Calculated properties

1. dissociation of adsorbed HCN into adsorbed CN and H on Co(0001): rev-vdW-DF2 (remark: this method missed its lab check) activation barrier from the adsorbed reactant 0.93 eV, energy of the transition state relative to the gas-phase reactant -0.98 eV